Relaxed structures from a DFT study of Ta on Si's site at the Si core of the basal 30° Shockley partial in SiC (P63mc)

They can include metastable forms and reference structures, such as a clean host or a free molecule. Learned potentials proposed many of the starting structures, and made any amorphous part.

The defect in the perfect supercell (C448Si447Ta, net moment 1 μB), relaxed in r2SCAN:
896
Lattice="18.6574 -20.1532 -1.5388 18.6574 20.1532 1.5388 0 0 12.3107" pbc="T T T"
Si 17.768 -17.63 0.001
C 17.761 -15.732 0.002
Si 15.988 -15.112 0.001
Si 21.323 -15.116 -0.003
C 15.989 -13.224 -0.001
C 21.323 -13.227 -0.001
Si 14.213 -12.594 0
Si 19.545 -12.597 -0.002
Si 24.877 -12.596 -0.001
C 14.214 -10.7 0
C 19.546 -10.702 -0.001
C 24.877 -10.702 0
Si 10.662 -10.078 0
Si 15.992 -10.077 -0.001
Si 21.323 -10.078 -0.001
Si 26.653 -10.078 0
C 10.663 -8.189 0
C 15.993 -8.189 0
C 21.323 -8.189 0
C 26.652 -8.189 0
Si 7.111 -7.56 0
Si 12.44 -7.558 0
Si 17.77 -7.558 0
Si 23.099 -7.559 0
Si 28.429 -7.558 0.001
C 7.113 -5.665 0
C 12.441 -5.663 0
C 17.77 -5.663 0
C 23.099 -5.664 0
C 28.428 -5.664 0.002
Si 5.338 -5.043 0
Si 10.665 -5.04 0
Si 15.994 -5.04 0
Si 21.322 -5.04 0
Si 26.651 -5.04 0.001
Si 31.98 -5.039 0.002
C 5.34 -3.154 -0.001
C 10.667 -3.151 0
C 15.994 -3.151 0
C 21.322 -3.151 0
C 26.649 -3.151 0.001
C 31.977 -3.149 0.003
Si 3.564 -2.525 0
Si 8.891 -2.52 0
Si 14.218 -2.52 0
Si 19.546 -2.52 0
Si 24.873 -2.52 0.001
Si 30.199 -2.519 0.002
C 35.315 -0.679 0.019
C 3.566 -0.628 0.001
C 8.893 -0.625 0
C 14.219 -0.625 0
C 19.545 -0.625 0
C 24.872 -0.625 0.001
C 30.192 -0.625 0.002
Si 5.345 -0.003 0
Si 10.668 -0.001 0
Si 15.994 -0.001 0
Si 21.321 -0.001 0
Si 26.647 -0.001 0.001
Si 31.965 -0.001 0.004
C 18.659 -18.267 1.539
Si 20.436 -17.636 1.537
C 15.098 -15.736 1.541
C 20.433 -15.741 1.536
Si 18.655 -15.114 1.536
C 13.324 -13.225 1.539
C 18.657 -13.226 1.538
C 23.989 -13.228 1.538
Si 16.88 -12.595 1.538
Si 22.211 -12.597 1.537
C 11.55 -10.701 1.539
C 16.88 -10.701 1.538
C 22.211 -10.702 1.538
Si 13.327 -10.077 1.539
Si 18.658 -10.078 1.538
Si 23.988 -10.078 1.538
C 7.998 -8.19 1.539
C 13.328 -8.189 1.539
C 18.658 -8.189 1.538
C 23.987 -8.19 1.539
C 29.317 -8.189 1.54
Si 9.775 -7.559 1.539
Si 15.105 -7.558 1.539
Si 20.434 -7.558 1.538
Si 25.764 -7.559 1.539
C 9.777 -5.664 1.539
C 15.106 -5.663 1.539
C 20.434 -5.663 1.539
C 25.763 -5.664 1.54
C 31.093 -5.664 1.541
Si 8.001 -5.041 1.539
Si 13.33 -5.04 1.539
Si 18.658 -5.04 1.539
Si 23.986 -5.04 1.539
Si 29.315 -5.04 1.541
C 8.004 -3.152 1.539
C 13.331 -3.151 1.539
C 18.658 -3.151 1.539
C 23.986 -3.151 1.54
C 29.313 -3.151 1.542
Si 6.228 -2.522 1.539
Si 11.555 -2.52 1.539
Si 16.882 -2.52 1.539
Si 22.209 -2.52 1.539
Si 27.536 -2.52 1.541
Si 32.856 -2.52 1.549
C 6.232 -0.626 1.539
C 11.556 -0.625 1.538
C 16.882 -0.625 1.539
C 22.209 -0.625 1.539
C 27.533 -0.625 1.541
Si 8.006 -0.002 1.538
Si 13.331 -0.001 1.539
Si 18.658 -0.001 1.539
Si 23.984 -0.001 1.54
Si 29.308 -0.001 1.543
C 2.67 1.886 1.54
C 8.002 1.887 1.538
C 13.33 1.888 1.539
C 18.658 1.888 1.539
C 23.985 1.888 1.54
C 29.313 1.888 1.541
C 34.639 1.893 1.545
Si 4.448 2.519 1.538
Si 9.778 2.519 1.538
Si 15.106 2.519 1.539
Si 20.434 2.519 1.539
Si 25.762 2.519 1.54
Si 31.089 2.52 1.542
C 4.444 4.413 1.537
C 9.776 4.414 1.539
C 15.105 4.414 1.539
C 20.434 4.414 1.539
C 25.763 4.414 1.54
C 31.092 4.414 1.539
Si 7.999 5.037 1.538
Si 13.328 5.038 1.539
Si 18.658 5.038 1.539
Si 23.987 5.037 1.539
Si 29.316 5.038 1.54
C 7.997 6.926 1.538
C 13.328 6.926 1.539
C 18.657 6.927 1.539
C 23.987 6.926 1.539
C 29.317 6.926 1.539
Si 11.55 7.557 1.539
Si 16.881 7.558 1.539
Si 22.211 7.557 1.539
Si 27.541 7.557 1.539
C 11.55 9.451 1.539
C 16.881 9.453 1.54
C 22.212 9.452 1.539
C 27.542 9.451 1.539
Si 13.326 10.075 1.54
Si 18.658 10.076 1.54
Si 23.99 10.073 1.539
C 13.325 11.963 1.54
C 18.658 11.966 1.54
C 23.991 11.961 1.539
Si 15.101 12.594 1.54
Si 20.433 12.598 1.539
C 15.1 14.488 1.541
C 20.433 14.498 1.539
Si 18.657 15.133 1.54
C 18.66 17.062 1.543
Si 16.827 17.613 1.543
C 32.822 -0.625 1.565
Si 2.702 -0.001 1.565
Si 34.584 0.007 1.577
C 0.983 -0.689 1.681
Si 17.767 -17.632 3.076
C 17.767 -15.738 3.075
Si 15.989 -15.114 3.077
Si 21.323 -15.117 3.075
C 15.991 -13.226 3.077
C 21.323 -13.228 3.076
Si 14.214 -12.595 3.077
Si 19.546 -12.596 3.076
Si 24.877 -12.597 3.077
C 14.215 -10.701 3.077
C 19.546 -10.701 3.077
C 24.877 -10.702 3.077
Si 10.662 -10.078 3.078
Si 15.992 -10.077 3.077
Si 21.323 -10.078 3.077
Si 26.653 -10.078 3.078
C 10.663 -8.189 3.078
C 15.993 -8.189 3.077
C 21.323 -8.189 3.077
C 26.652 -8.19 3.078
Si 7.111 -7.56 3.078
Si 12.44 -7.558 3.078
Si 17.77 -7.558 3.077
Si 23.099 -7.558 3.078
Si 28.429 -7.559 3.079
C 7.113 -5.665 3.078
C 12.441 -5.663 3.078
C 17.77 -5.663 3.077
C 23.099 -5.664 3.078
C 28.427 -5.664 3.079
Si 5.337 -5.043 3.078
Si 10.666 -5.04 3.078
Si 15.994 -5.039 3.078
Si 21.322 -5.04 3.078
Si 26.651 -5.04 3.079
Si 31.979 -5.042 3.082
C 5.343 -3.155 3.079
C 10.667 -3.151 3.078
C 15.994 -3.151 3.078
C 21.322 -3.151 3.078
C 26.649 -3.151 3.079
C 31.974 -3.154 3.085
Si 3.57 -2.523 3.082
Si 8.892 -2.52 3.077
Si 14.219 -2.52 3.078
Si 19.546 -2.52 3.078
Si 24.873 -2.52 3.079
Si 30.197 -2.52 3.083
C 3.591 -0.629 3.093
C 8.893 -0.625 3.077
C 14.219 -0.625 3.077
C 19.545 -0.625 3.078
C 24.871 -0.625 3.079
C 30.186 -0.625 3.088
C 35.536 -0.627 3.082
Si 0.011 0 3.107
Si 5.354 -0.002 3.084
Si 10.668 -0.001 3.077
Si 15.995 -0.001 3.078
Si 21.321 -0.001 3.078
Si 26.647 -0.001 3.08
Si 31.955 0.002 3.095
C 5.338 1.887 3.077
C 10.666 1.888 3.077
C 15.994 1.888 3.078
C 21.321 1.888 3.078
C 26.649 1.888 3.079
C 31.974 1.89 3.083
Si 7.114 2.519 3.077
Si 12.442 2.519 3.078
Si 17.77 2.519 3.078
Si 23.098 2.519 3.078
Si 28.425 2.519 3.08
Si 33.752 2.525 3.082
C 7.111 4.414 3.077
C 12.441 4.414 3.078
C 17.77 4.414 3.078
C 23.098 4.414 3.078
C 28.427 4.414 3.079
Si 5.332 5.037 3.077
Si 10.664 5.037 3.078
Si 15.993 5.038 3.078
Si 21.322 5.038 3.078
Si 26.651 5.037 3.078
Si 31.98 5.039 3.079
C 10.662 6.926 3.078
C 15.993 6.926 3.078
C 21.322 6.926 3.078
C 26.652 6.926 3.078
Si 8.885 7.557 3.077
Si 14.216 7.557 3.078
Si 19.546 7.557 3.078
Si 24.876 7.557 3.078
Si 30.206 7.558 3.078
C 8.884 9.451 3.078
C 14.216 9.452 3.078
C 19.546 9.453 3.078
C 24.877 9.451 3.078
Si 10.661 10.075 3.078
Si 15.992 10.076 3.079
Si 21.323 10.076 3.078
Si 26.654 10.075 3.078
C 15.992 11.966 3.079
C 21.324 11.966 3.077
Si 12.436 12.594 3.079
Si 17.769 12.598 3.077
Si 23.104 12.591 3.078
C 17.768 14.498 3.076
C 23.108 14.483 3.078
Si 15.984 15.106 3.085
Si 21.334 15.104 3.08
C 15.976 16.988 3.092
C 21.346 16.984 3.082
Si 19.578 17.609 3.127
C 18.656 -18.264 4.614
Si 20.436 -17.636 4.614
C 15.1 -15.738 4.615
C 20.434 -15.741 4.614
Si 18.657 -15.115 4.613
C 13.325 -13.226 4.616
C 18.658 -13.226 4.614
C 23.989 -13.228 4.615
Si 16.88 -12.595 4.616
Si 22.212 -12.597 4.615
C 11.55 -10.701 4.617
C 16.881 -10.701 4.616
C 22.211 -10.702 4.615
Si 13.327 -10.077 4.616
Si 18.658 -10.077 4.615
Si 23.988 -10.078 4.616
C 7.998 -8.19 4.617
C 13.328 -8.189 4.616
C 18.658 -8.188 4.616
C 23.987 -8.19 4.617
C 29.317 -8.19 4.617
Si 9.775 -7.558 4.617
Si 15.105 -7.558 4.616
Si 20.434 -7.558 4.616
Si 25.764 -7.559 4.617
C 9.777 -5.664 4.617
C 15.106 -5.663 4.616
C 20.434 -5.663 4.617
C 25.763 -5.664 4.617
C 31.091 -5.665 4.62
Si 8.001 -5.041 4.617
Si 13.33 -5.04 4.616
Si 18.658 -5.039 4.616
Si 23.986 -5.04 4.617
Si 29.314 -5.041 4.619
C 8.005 -3.152 4.617
C 13.331 -3.151 4.616
C 18.658 -3.151 4.617
C 23.985 -3.151 4.617
C 29.312 -3.152 4.621
Si 6.23 -2.521 4.617
Si 11.556 -2.52 4.616
Si 16.882 -2.52 4.617
Si 22.209 -2.52 4.617
Si 27.535 -2.52 4.619
Si 32.866 -2.521 4.621
C 0.892 -0.629 4.638
C 6.238 -0.626 4.62
C 11.557 -0.625 4.615
C 16.882 -0.625 4.617
C 22.208 -0.625 4.617
C 27.531 -0.625 4.621
C 32.865 -0.625 4.621
Si 2.674 -0.005 4.618
Si 8.01 -0.001 4.618
Si 13.332 -0.001 4.616
Si 18.658 -0.001 4.617
Si 23.983 -0.001 4.617
Si 29.305 0 4.623
Si 34.644 -0.001 4.623
C 2.668 1.885 4.615
C 8.003 1.888 4.616
C 13.331 1.888 4.616
C 18.658 1.888 4.617
C 23.985 1.888 4.617
C 29.311 1.889 4.62
C 34.646 1.888 4.618
Si 4.446 2.517 4.615
Si 9.778 2.519 4.616
Si 15.106 2.519 4.617
Si 20.434 2.519 4.617
Si 25.761 2.519 4.617
Si 31.088 2.522 4.62
C 4.443 4.412 4.615
C 9.776 4.414 4.616
C 15.105 4.414 4.617
C 20.434 4.414 4.617
C 25.762 4.414 4.617
C 31.091 4.416 4.618
Si 7.999 5.037 4.616
Si 13.329 5.037 4.617
Si 18.658 5.038 4.617
Si 23.986 5.037 4.617
Si 29.315 5.039 4.617
C 7.997 6.926 4.616
C 13.328 6.926 4.617
C 18.657 6.926 4.617
C 23.987 6.926 4.617
C 29.317 6.927 4.617
Si 11.55 7.557 4.617
Si 16.881 7.557 4.617
Si 22.211 7.557 4.617
Si 27.541 7.557 4.617
C 11.549 9.451 4.617
C 16.881 9.452 4.617
C 22.211 9.452 4.617
C 27.542 9.452 4.617
Si 13.326 10.074 4.617
Si 18.657 10.076 4.617
Si 23.989 10.074 4.617
C 13.325 11.963 4.618
C 18.657 11.965 4.617
C 23.99 11.962 4.617
Si 15.101 12.592 4.62
Si 20.436 12.593 4.618
C 15.099 14.484 4.622
C 20.436 14.487 4.618
Si 18.655 15.104 4.624
C 18.651 16.984 4.633
Si 16.878 17.628 4.621
Si 17.767 -17.63 6.15
C 17.766 -15.736 6.15
Si 15.989 -15.113 6.153
Si 21.323 -15.116 6.153
C 15.991 -13.225 6.154
C 21.323 -13.227 6.153
Si 14.214 -12.595 6.155
Si 19.547 -12.594 6.153
Si 24.877 -12.596 6.154
C 14.215 -10.7 6.155
C 19.546 -10.7 6.154
C 24.877 -10.702 6.155
Si 10.662 -10.078 6.155
Si 15.992 -10.077 6.155
Si 21.323 -10.077 6.154
Si 26.653 -10.078 6.155
C 10.663 -8.189 6.155
C 15.993 -8.188 6.155
C 21.323 -8.189 6.155
C 26.652 -8.19 6.156
Si 7.11 -7.559 6.155
Si 12.44 -7.558 6.155
Si 17.77 -7.558 6.155
Si 23.099 -7.558 6.155
Si 28.428 -7.559 6.156
C 7.112 -5.664 6.155
C 12.442 -5.664 6.155
C 17.77 -5.663 6.155
C 23.099 -5.664 6.156
C 28.427 -5.665 6.157
Si 5.335 -5.04 6.155
Si 10.666 -5.04 6.155
Si 15.994 -5.039 6.155
Si 21.322 -5.04 6.155
Si 26.65 -5.04 6.157
Si 31.98 -5.041 6.158
C 5.338 -3.151 6.155
C 10.669 -3.152 6.155
C 15.995 -3.151 6.155
C 21.322 -3.151 6.156
C 26.648 -3.152 6.157
C 31.979 -3.152 6.159
Si 3.561 -2.52 6.155
Si 8.894 -2.52 6.155
Si 14.219 -2.52 6.155
Si 19.546 -2.52 6.155
Si 24.872 -2.52 6.156
Si 30.201 -2.52 6.158
C 3.566 -0.626 6.153
C 8.899 -0.626 6.154
C 14.219 -0.625 6.155
C 19.545 -0.625 6.156
C 24.869 -0.625 6.157
C 30.2 -0.625 6.158
C 35.536 -0.625 6.16
Si 0 0.001 6.154
Si 5.343 -0.002 6.154
Si 10.671 -0.001 6.154
Si 15.994 -0.001 6.155
Si 21.321 -0.001 6.156
Si 26.644 -0.001 6.157
Si 31.977 0 6.159
C 5.337 1.887 6.154
C 10.667 1.888 6.155
C 15.994 1.888 6.155
C 21.321 1.888 6.156
C 26.647 1.888 6.157
C 31.979 1.889 6.157
Si 7.113 2.519 6.154
Si 12.443 2.519 6.155
Si 17.77 2.519 6.156
Si 23.097 2.519 6.156
Si 28.423 2.521 6.157
Si 33.757 2.52 6.156
C 7.11 4.413 6.154
C 12.441 4.414 6.155
C 17.77 4.414 6.156
C 23.098 4.414 6.156
C 28.426 4.415 6.156
Si 5.332 5.037 6.154
Si 10.664 5.037 6.155
Si 15.993 5.037 6.156
Si 21.322 5.037 6.156
Si 26.65 5.038 6.156
Si 31.981 5.039 6.155
C 10.662 6.926 6.155
C 15.993 6.926 6.156
C 21.322 6.926 6.156
C 26.652 6.926 6.156
Si 8.885 7.557 6.155
Si 14.215 7.556 6.156
Si 19.546 7.557 6.156
Si 24.876 7.557 6.156
Si 30.206 7.558 6.155
C 8.884 9.451 6.155
C 14.215 9.451 6.156
C 19.546 9.452 6.155
C 24.877 9.451 6.156
Si 10.661 10.075 6.156
Si 15.991 10.073 6.157
Si 21.323 10.075 6.156
Si 26.654 10.075 6.156
C 15.991 11.961 6.157
C 21.324 11.963 6.156
Si 12.436 12.594 6.157
Si 17.767 12.591 6.158
Si 23.102 12.594 6.156
C 17.765 14.483 6.16
C 23.103 14.489 6.155
Si 15.989 15.111 6.159
Si 21.325 15.113 6.156
C 15.987 17 6.16
C 21.327 17.002 6.156
Si 19.547 17.631 6.163
C 18.659 -18.262 7.686
Si 20.437 -17.633 7.692
C 15.097 -15.736 7.69
C 20.433 -15.738 7.692
Si 18.654 -15.109 7.688
C 13.324 -13.225 7.694
C 18.658 -13.222 7.69
C 23.989 -13.227 7.693
Si 16.88 -12.594 7.693
Si 22.212 -12.596 7.692
C 11.55 -10.701 7.694
C 16.88 -10.7 7.693
C 22.211 -10.701 7.693
Si 13.327 -10.077 7.694
Si 18.658 -10.077 7.693
Si 23.988 -10.078 7.694
C 7.998 -8.19 7.694
C 13.328 -8.188 7.694
C 18.658 -8.189 7.694
C 23.987 -8.189 7.694
C 29.317 -8.19 7.695
Si 9.775 -7.559 7.694
Si 15.105 -7.558 7.694
Si 20.434 -7.558 7.694
Si 25.764 -7.559 7.695
C 9.777 -5.664 7.694
C 15.106 -5.663 7.694
C 20.434 -5.663 7.694
C 25.763 -5.664 7.695
C 31.091 -5.665 7.695
Si 8.002 -5.041 7.694
Si 13.33 -5.04 7.694
Si 18.658 -5.04 7.694
Si 23.986 -5.04 7.695
Si 29.314 -5.041 7.695
C 8.005 -3.152 7.693
C 13.331 -3.151 7.694
C 18.658 -3.151 7.694
C 23.985 -3.151 7.695
C 29.312 -3.152 7.695
Si 6.231 -2.521 7.692
Si 11.556 -2.52 7.694
Si 16.882 -2.52 7.694
Si 22.209 -2.52 7.695
Si 27.535 -2.52 7.695
Si 32.868 -2.52 7.697
C 0.894 -0.626 7.67
C 6.242 -0.626 7.686
C 11.557 -0.625 7.694
C 16.882 -0.625 7.694
C 22.208 -0.625 7.695
C 27.532 -0.625 7.694
C 32.867 -0.624 7.697
Si 2.678 -0.003 7.688
Si 8.012 -0.001 7.69
Si 13.332 -0.001 7.694
Si 18.658 -0.001 7.694
Si 23.983 -0.001 7.695
Si 29.306 0 7.693
Si 34.645 0.001 7.697
C 2.67 1.886 7.692
C 8.004 1.888 7.692
C 13.33 1.888 7.694
C 18.658 1.888 7.695
C 23.985 1.888 7.695
C 29.311 1.889 7.694
C 34.646 1.89 7.695
Si 4.448 2.518 7.693
Si 9.779 2.519 7.693
Si 15.106 2.519 7.694
Si 20.434 2.519 7.695
Si 25.761 2.519 7.695
Si 31.088 2.522 7.693
C 4.444 4.413 7.693
C 9.776 4.414 7.694
C 15.105 4.414 7.695
C 20.434 4.414 7.695
C 25.762 4.414 7.695
C 31.09 4.416 7.693
Si 7.999 5.038 7.693
Si 13.329 5.037 7.694
Si 18.658 5.037 7.695
Si 23.986 5.037 7.695
Si 29.315 5.039 7.694
C 7.997 6.926 7.693
C 13.327 6.926 7.695
C 18.658 6.926 7.695
C 23.987 6.926 7.695
C 29.317 6.927 7.694
Si 11.55 7.557 7.694
Si 16.881 7.556 7.695
Si 22.211 7.557 7.695
Si 27.541 7.557 7.694
C 11.55 9.451 7.695
C 16.881 9.45 7.695
C 22.212 9.451 7.695
C 27.542 9.452 7.694
Si 13.326 10.074 7.695
Si 18.658 10.074 7.695
Si 23.989 10.075 7.694
C 13.325 11.963 7.695
C 18.658 11.962 7.695
C 23.99 11.964 7.694
Si 15.102 12.593 7.696
Si 20.435 12.594 7.695
C 15.1 14.488 7.697
C 20.435 14.489 7.695
Si 18.656 15.109 7.696
C 18.655 16.997 7.696
Si 16.878 17.632 7.698
Si 17.761 -17.619 9.221
C 17.758 -15.723 9.217
Si 15.986 -15.109 9.228
Si 21.324 -15.114 9.231
C 15.988 -13.222 9.232
C 21.324 -13.226 9.231
Si 14.212 -12.593 9.233
Si 19.546 -12.596 9.231
Si 24.877 -12.596 9.232
C 14.214 -10.699 9.233
C 19.546 -10.701 9.232
C 24.876 -10.702 9.232
Si 10.662 -10.078 9.233
Si 15.992 -10.077 9.233
Si 21.323 -10.078 9.232
Si 26.653 -10.078 9.233
C 10.663 -8.189 9.233
C 15.993 -8.189 9.233
C 21.323 -8.189 9.233
C 26.652 -8.19 9.233
Si 7.111 -7.559 9.233
Si 12.44 -7.558 9.233
Si 17.77 -7.558 9.233
Si 23.099 -7.559 9.233
Si 28.429 -7.559 9.234
C 7.113 -5.665 9.232
C 12.441 -5.663 9.233
C 17.77 -5.663 9.233
C 23.099 -5.664 9.234
C 28.427 -5.664 9.235
Si 5.338 -5.042 9.232
Si 10.666 -5.04 9.233
Si 15.994 -5.039 9.233
Si 21.322 -5.04 9.233
Si 26.651 -5.04 9.234
Si 31.979 -5.041 9.233
C 5.344 -3.155 9.23
C 10.667 -3.151 9.233
C 15.994 -3.151 9.233
C 21.322 -3.151 9.233
C 26.649 -3.151 9.234
C 31.975 -3.153 9.232
Si 3.572 -2.521 9.227
Si 8.892 -2.52 9.232
Si 14.219 -2.52 9.233
Si 19.546 -2.52 9.233
Si 24.873 -2.52 9.234
Si 30.198 -2.52 9.233
C 3.602 -0.627 9.209
C 8.893 -0.625 9.232
C 14.219 -0.625 9.233
C 19.545 -0.625 9.233
C 24.871 -0.625 9.234
C 30.189 -0.625 9.229
C 35.54 -0.626 9.243
Si 0.011 0.005 9.195
Si 5.361 0 9.221
Si 10.668 -0.001 9.233
Si 15.994 -0.001 9.233
Si 21.321 -0.001 9.234
Si 26.647 -0.001 9.234
Si 31.959 0.002 9.225
C 5.341 1.889 9.23
C 10.666 1.888 9.233
C 15.994 1.888 9.233
C 21.321 1.888 9.234
C 26.649 1.888 9.234
C 31.974 1.89 9.23
Si 7.115 2.521 9.231
Si 12.442 2.519 9.233
Si 17.77 2.519 9.233
Si 23.098 2.519 9.234
Si 28.425 2.519 9.234
Si 33.751 2.524 9.23
C 7.112 4.415 9.232
C 12.441 4.414 9.233
C 17.77 4.414 9.233
C 23.098 4.414 9.234
C 28.427 4.414 9.234
Si 5.334 5.038 9.231
Si 10.664 5.037 9.233
Si 15.993 5.037 9.233
Si 21.322 5.037 9.234
Si 26.651 5.038 9.234
Si 31.979 5.04 9.232
C 10.662 6.926 9.233
C 15.993 6.926 9.234
C 21.322 6.926 9.234
C 26.652 6.926 9.233
Si 8.885 7.557 9.233
Si 14.215 7.556 9.233
Si 19.546 7.557 9.234
Si 24.876 7.557 9.233
Si 30.205 7.558 9.233
C 8.884 9.451 9.233
C 14.215 9.451 9.234
C 19.546 9.452 9.234
C 24.877 9.451 9.233
Si 10.661 10.075 9.233
Si 15.992 10.074 9.234
Si 21.323 10.075 9.233
Si 26.654 10.075 9.233
C 15.991 11.961 9.234
C 21.324 11.963 9.233
Si 12.436 12.594 9.234
Si 17.767 12.591 9.233
Si 23.102 12.594 9.233
C 17.766 14.484 9.233
C 23.103 14.489 9.233
Si 15.989 15.112 9.234
Si 21.326 15.113 9.233
C 15.989 17.002 9.237
C 21.328 17.003 9.232
Si 19.548 17.632 9.227
C 1.015 -0.682 10.609
Si 2.73 0.005 10.74
C 18.644 -18.2 10.757
Si 20.433 -17.634 10.772
C 15.101 -15.736 10.77
C 20.438 -15.736 10.768
Si 18.653 -15.12 10.767
C 13.324 -13.226 10.772
C 18.656 -13.228 10.77
C 23.989 -13.227 10.771
Si 16.879 -12.595 10.771
Si 22.211 -12.596 10.77
C 11.549 -10.701 10.772
C 16.88 -10.701 10.771
C 22.211 -10.702 10.771
Si 13.326 -10.077 10.772
Si 18.657 -10.078 10.771
Si 23.988 -10.078 10.771
C 7.998 -8.19 10.772
C 13.328 -8.188 10.772
C 18.658 -8.189 10.771
C 23.988 -8.189 10.772
C 29.317 -8.189 10.773
Si 9.775 -7.558 10.772
Si 15.105 -7.558 10.772
Si 20.434 -7.558 10.772
Si 25.764 -7.559 10.772
C 9.777 -5.664 10.772
C 15.106 -5.663 10.772
C 20.434 -5.663 10.772
C 25.763 -5.664 10.773
C 31.093 -5.664 10.774
Si 8.001 -5.041 10.771
Si 13.33 -5.04 10.772
Si 18.658 -5.04 10.772
Si 23.986 -5.04 10.772
Si 29.315 -5.04 10.773
C 8.004 -3.152 10.771
C 13.331 -3.151 10.772
C 18.658 -3.151 10.772
C 23.986 -3.151 10.773
C 29.313 -3.151 10.773
Si 6.229 -2.521 10.77
Si 11.555 -2.52 10.772
Si 16.882 -2.52 10.772
Si 22.209 -2.52 10.772
Si 27.536 -2.52 10.773
Si 32.858 -2.52 10.769
C 6.232 -0.626 10.77
C 11.556 -0.625 10.772
C 16.882 -0.625 10.772
C 22.209 -0.625 10.772
C 27.533 -0.625 10.773
C 32.83 -0.624 10.757
Si 8.006 -0.001 10.771
Si 13.331 -0.001 10.772
Si 18.658 -0.001 10.772
Si 23.984 -0.001 10.773
Si 29.308 -0.001 10.772
Si 34.594 0.006 10.753
C 2.675 1.891 10.768
C 8.002 1.888 10.771
C 13.33 1.888 10.772
C 18.658 1.888 10.772
C 23.985 1.888 10.773
C 29.313 1.888 10.773
C 34.637 1.893 10.768
Si 4.451 2.523 10.77
Si 9.778 2.519 10.771
Si 15.106 2.519 10.772
Si 20.434 2.519 10.772
Si 25.762 2.519 10.773
Si 31.09 2.52 10.772
C 4.446 4.416 10.77
C 9.776 4.414 10.772
C 15.105 4.414 10.772
C 20.434 4.414 10.772
C 25.763 4.414 10.773
C 31.092 4.414 10.772
Si 7.999 5.038 10.771
Si 13.328 5.037 10.772
Si 18.658 5.038 10.772
Si 23.987 5.037 10.772
Si 29.316 5.038 10.772
C 7.997 6.926 10.771
C 13.327 6.926 10.772
C 18.657 6.926 10.773
C 23.987 6.926 10.772
C 29.317 6.926 10.772
Si 11.55 7.557 10.772
Si 16.881 7.557 10.773
Si 22.211 7.557 10.773
Si 27.541 7.557 10.772
C 11.55 9.451 10.772
C 16.881 9.452 10.773
C 22.211 9.452 10.773
C 27.542 9.451 10.772
Si 13.326 10.075 10.773
Si 18.657 10.076 10.773
Si 23.989 10.074 10.772
C 13.325 11.963 10.773
C 18.657 11.965 10.774
C 23.99 11.962 10.771
Si 15.102 12.592 10.772
Si 20.436 12.594 10.772
C 15.099 14.486 10.771
C 20.436 14.487 10.771
Si 18.657 15.106 10.768
C 18.655 16.989 10.762
Si 16.881 17.63 10.777
C 5.337 1.887 12.31
C 10.666 1.888 12.31
C 15.994 1.888 12.311
C 21.322 1.888 12.311
C 26.649 1.888 12.312
C 31.977 1.888 12.313
Si 7.113 2.519 12.31
Si 12.442 2.519 12.311
Si 17.77 2.519 12.311
Si 23.098 2.519 12.311
Si 28.426 2.519 12.312
Si 33.754 2.522 12.312
C 7.111 4.414 12.31
C 12.441 4.414 12.311
C 17.77 4.414 12.311
C 23.098 4.414 12.311
C 28.428 4.414 12.311
Si 5.333 5.038 12.31
Si 10.664 5.037 12.311
Si 15.993 5.038 12.311
Si 21.322 5.038 12.311
Si 26.651 5.037 12.311
Si 31.981 5.039 12.311
C 10.662 6.926 12.311
C 15.993 6.926 12.311
C 21.322 6.926 12.311
C 26.652 6.926 12.311
Si 8.885 7.557 12.31
Si 14.216 7.557 12.311
Si 19.546 7.557 12.311
Si 24.876 7.557 12.311
Si 30.206 7.557 12.311
C 8.884 9.452 12.311
C 14.216 9.452 12.311
C 19.546 9.453 12.312
C 24.877 9.451 12.311
Si 10.661 10.075 12.311
Si 15.992 10.076 12.311
Si 21.323 10.076 12.312
Si 26.654 10.075 12.311
C 15.992 11.966 12.312
C 21.324 11.966 12.312
Si 12.437 12.595 12.312
Si 17.77 12.598 12.314
Si 23.104 12.591 12.311
C 17.769 14.498 12.314
C 23.108 14.484 12.31
Si 15.985 15.107 12.309
Si 21.334 15.105 12.308
C 15.978 16.99 12.304
C 21.345 16.986 12.306
Si 19.578 17.612 12.269
Ta 18.617 19.996 13.81
